Calculated properties

At the MACE-MPA-0 (machine-learned potential) level, AlGa2P3 [I-4m2] shows a min. optical phonon freq. at Γ (imag. as negative) of 91.13 cm^-1. At the PBE level, Al2SbAs [P3m1] shows a min. optical phonon freq. at Γ (imag. as negative) of 56.30 cm^-1. According to MACE-MPA-0 (machine-learned potential), Au8Ca3 [Im-3m] has a min. optical phonon freq. at Γ (imag. as negative) of -40.62 cm^-1. According to LDA, Hf2SrSnO6 [Amm2] has a min. optical phonon freq. at Γ (imag. as negative) of -96.49 cm^-1. At the PET-OMat-S (machine-learned potential) level, Sn2SSe3 [C2] (remark: doubtful: it relaxed to a cell whose proportions differ from the given one's by over 8%) shows a min. optical phonon freq. at Γ (imag. as negative) of 32.69 cm^-1. At the MACE-MPA-0 (machine-learned potential) level, Zr3SrBa2O9 [P-3m1] shows a min. optical phonon freq. at Γ (imag. as negative) of -107.2 cm^-1. At the PBE level, TlSe-type indium monotelluride (-1.5% uniaxial strain along [110]) (remark: doubtful) shows a min. optical phonon freq. at Γ (imag. as negative) of -82.58 cm^-1. According to CHGNet 0.3.0 (machine-learned potential), indium phosphide [Pa-3] (on the lattice of InAs) has a min. optical phonon freq. at Γ (imag. as negative) of 23.39 cm^-1. At the rev-vdW-DF2 level, SbBN2 [P-3m1] shows a min. optical phonon freq. at Γ (imag. as negative) of 10.57 cm^-1. At the PBE level, AlInPAs [P3m1] shows a min. optical phonon freq. at Γ (imag. as negative) of 67.43 cm^-1. At the PBEsol level, Ta2MgLi2O7 [I4/mmm] shows a min. optical phonon freq. at Γ (imag. as negative) of -210.9 cm^-1, a mean electronic dielectric constant ε∞ of 4.634, a static refractive index n(0) averaged over directions of 2.153 and a birefringence (ne − no) of -0.083. According to SevenNet-l3i5 (machine-learned potential), Ge2SSe [P4/nmm] has a min. optical phonon freq. at Γ (imag. as negative) of -95.68 cm^-1. According to MACE-MPA-0 (machine-learned potential), Ta2Nb3As5 [C2/m] has a min. optical phonon freq. at Γ (imag. as negative) of -40.62 cm^-1. According to PBE, TaNbN2 [P-6m2] (+3% biaxial strain in the (11-20) plane, other dimensions held) has a min. optical phonon freq. at Γ (imag. as negative) of 117.6 cm^-1. At the PBE+D3(BJ) level, NbS2 [P-3m1] (+1% biaxial strain in the (0001) plane) shows a min. optical phonon freq. at Γ (imag. as negative) of 229.4 cm^-1. At the GFN1-xTB (tight binding) level, PtS [P42/mmc] (+1.8% shear strain between [110] and [001]) (remark: doubtful: it relaxed to a cell whose proportions differ from the given one's by over 8%) shows a min. optical phonon freq. at Γ (imag. as negative) of 75.96 cm^-1.